First-principles data

Calculations on the indium–lanthanum anti-site defect pair in In2La (Imma) (charge: 0) with r2SCAN yield a swap energy ΔE_swap for two nearby atoms of 2.39 eV.
With HSE06, we obtain for SiGe (110) covered by ZnGeAs2 (110) (remark: not checked against measurements) a valence band offset of ZnGeAs2 with respect to SiGe of -0.22 eV and a conduction band offset of ZnGeAs2 with respect to SiGe of -0.19 eV.
Calculations on AgAs2AuSr2 (P-6m2) with r²SCAN+rVV10 yield a main component Vzz of the EFG tensor at Au of 44.1 ×10²¹ V/m², an asymmetry parameter of the electric field gradient at Au of 0.00, an Au quadrupolar coupling constant CQ (absolute value) of 583 MHz and a maximum gold nuclear quadrupole resonance (NQR) frequency of 291 MHz.
With r²SCAN with HSE06 band edges, we obtain for interstitial Ca in Ca2ZrO4 (Pbam) (in the growth that favours it most) (remark: further charges may be stable) a defect formation energy of the +1 charge state for EF at the valence band edge of 0.01 eV.
With r2SCAN, we obtain for B19Co81 glass (remark: a learned potential made the glass) an elastic modulus (E) of 167.003 GPa.
With r²SCAN with HSE06 band edges, we obtain for Mg on W's site in Ca2MgWO6 (P21/c) (in the growth that favours it most) (remark: further charges may be stable) an energy of defect formation with the Fermi level at the gap centre of 5.01 eV.
Calculations on Au4CaSr (Immm) with r2SCAN yield a main component Vzz of the EFG tensor at Au of 23.4 ×10²¹ V/m², an asymmetry parameter of the electric field gradient at Au of 0.27, an Au quadrupolar coupling constant CQ (absolute value) of 310 MHz and a maximum gold nuclear quadrupole resonance (NQR) frequency of 157 MHz.
With r2SCAN, we obtain for Ir-193 Mossbauer data on cubic Laves phase HoIr2 a quadrupole splitting ΔEQ of Ir of -3.43 mm/s, a main component Vzz of the EFG tensor at Ir of -22.2 ×10²¹ V/m² and an asymmetry parameter of the electric field gradient at Ir of 0.00.
Calculations on GePSb (Pm) with r²SCAN+rVV10 yield an rms atomic displacement of germanium per Cartesian direction at 0 K of 0.043 Å, an rms atomic displacement of antimony per Cartesian direction at 0 K of 0.044 Å and an rms atomic displacement of phosphorus per Cartesian direction at 0 K of 0.051 Å.
With r2SCAN, we obtain for Ga5Ir4Pt (P4/mmm) a main component Vzz of the EFG tensor at Pt of 7.63 ×10²¹ V/m² and an asymmetry parameter of the electric field gradient at Pt of 0.00.
Calculations on a Sr-on-Hf antisite defect (SrHf) in B6HfO18Sr7 (R-3) with r²SCAN with HSE06 band edges (remark: further charges may be stable) yield a zero-phonon line for electron capture in charge state -1 of 4.04 eV, an E_rel (e⁻ capture at q = -1) of 1.16 eV, a classical barrier for nonradiative electron capture in the -1 charge state of 1.78 eV and a luminescence peak if a centre of charge -1 captures an electron radiatively of 2.88 eV.
With r2SCAN, we obtain for AlCoTi2 (I4/mmm) a PDOS(EF) of titanium 3d orbitals per eV per atom of Ti of 0.84, a PDOS(EF) of cobalt 3d orbitals per eV per atom of Co of 0.38 and a PDOS(EF) of aluminum 3p orbitals per eV per atom of Al of 0.23.